V_Si near the interface of SiO2 on a strain-relaxed Si0.5Ge0.5(001) substrate, 3.3 Å into the Si0.5Ge0.5 from interface 2, at a site bonded to 2 Ge + 2 Si by r²SCAN (remark: one site in one model; a nearby site is lower; a lower state of another sort isn't counted; includes a wider rearrangement of the stack; the same calculation in HSE06 missed its lab check) → 0/-1 trap level above the Si0.5Ge0.5 valence band edge 0.08 eV